Ru2CaBaO8 in P-1, N(O) center (4-fold site), substitution level 1/24
functional: HSE
lattice constant a: 5.399 Å
length of lattice vector c: 22.61 Å
d_avg (doped site to nearest atom): 1.639 Å
atomic volume change ΔΩ/Ω0: 0.438 %

Sr3BaSi8 in P-3m1
functional: PET-MAD-S 1.6 (machine-learned potential)
formation energy: -0.41 eV atom⁻¹